Simulation summary

* Hf2Ta2NbC5 (I4/mmm, no. 139), neutral Nb-site vacancy, supercell of 50 atoms: r2SCAN mean radial displacement of the defect's first coordination shell (positive outward) 0.097 Å, largest displacement of a host atom 0.154 Å
* CaIrNi (C2/m, no. 12), neutral Ir-on-Ni antisite defect, supercell of 36 atoms: r2SCAN mean radial displacement of the defect's first coordination shell (positive outward) 0.023 Å, largest displacement of a host atom 0.041 Å